DFT results

| compound | space group | theory | result |
|---|---|---|---|
| monoclinic C8H4FNO2 | P21/c | r2SCAN+rVV10 | mean atoms-in-molecules (AIM) basin volume for C 8.7 Å³; mean atoms-in-molecules (AIM) basin volume for H 5.2 Å³; mean atoms-in-molecules (AIM) basin volume for O 18.7 Å³; mean atoms-in-molecules (AIM) basin volume for N 13.2 Å³; mean atoms-in-molecules (AIM) basin volume for F 16.4 Å³ |
| monoclinic LaZnF5 | C2/c | r2SCAN | ΔHf -3.6 eV atom⁻¹ |
| monoclinic Rb2Cr4O13 | P21/c | r2SCAN | ΔHf -1.9 eV atom⁻¹ |
| SrGaBi2 | P4/nmm | r2SCAN+rVV10 | mean ε2 over 800–2500 nm (interband only, no Drude term) 9.7 |
| monoclinic Ca6Mg3In | P21/m | r2SCAN | minimum calcium–indium bond distance d_min 3.18 Å; minimum calcium–magnesium bond distance d_min 3.32 Å; nearest-neighbour Ca–Ca distance 3.57 Å |
| cubic Pt6ZnSb | Fm-3m | r2SCAN | ΔHf -0.3 eV atom⁻¹ |
| monoclinic Sc6As2Se3S | C2/m | r2SCAN | 4p orbital population per Se atom (occupied states) 4.8; EF-referenced center of mass of the occupied Se 4p partial DOS -4.87 eV; 3p orbital population per S atom (occupied states) 4.7; EF-referenced center of mass of the occupied S 3p partial DOS -5.77 eV |
| Gd3(BO3)2F3 | C2/c | r2SCAN | spontaneous magnetization 0.50 T |
| orthorhombic Sc4Ga3Sn | Imm2 | r2SCAN | elastic modulus c44 34.1 GPa; elastic modulus c55 46.2 GPa; elastic modulus c66 81.4 GPa |
| tetragonal MnPd3Al4 | P4/mmm | r2SCAN | mean atoms-in-molecules (AIM) basin volume for Mn 16.2 Å³; mean atoms-in-molecules (AIM) basin volume for Pd 21.7 Å³; mean atoms-in-molecules (AIM) basin volume for Al 8.0 Å³ |
| orthorhombic Eu3Pd4P4 | Pmmm | r2SCAN | nearest-neighbour P–P distance 2.29 Å; minimum palladium–phosphorus bond distance d_min 2.38 Å; minimum europium–palladium bond distance d_min 3.10 Å; minimum europium–phosphorus bond distance d_min 3.11 Å |
| monoclinic FeSi2 | C2/m | r2SCAN | free-carrier plasma energy without interband screening 1.81 eV; lowest of the three principal unscreened plasma energies 1.24 eV; energy of the lowest-lying plasmon 21.63 eV; total solar absorptance of an opaque surface 56 %; fraction of daylight transmitted by a 10-nm-thick film 22 %; hyperbolic bandwidth 0.00 eV |
| monoclinic Zr2CoIrAs2 | Pm | r2SCAN | energy above the convex hull 25 meV/atom; cohesive energy 5.78 eV atom⁻¹; density 9.10 g/cm^3; formation enthalpy with spin-orbit coupling -0.946 eV atom⁻¹ |
| tetragonal Sr2CaZn2 | P4/mbm | r2SCAN | 3d orbital population per Zn atom (occupied states) 10; EF-referenced center of mass of the occupied Zn 3d partial DOS -7.33 eV |
| orthorhombic AgAu2In2 | Pmmn | r2SCAN | density 11.5 g/cm^3 |
| tetragonal Ir2NbGa | P4/mmm | r2SCAN | mean atoms-in-molecules (AIM) basin volume for Ir 18.4 Å³; mean atoms-in-molecules (AIM) basin volume for Nb 12.5 Å³; mean atoms-in-molecules (AIM) basin volume for Ga 9.8 Å³ |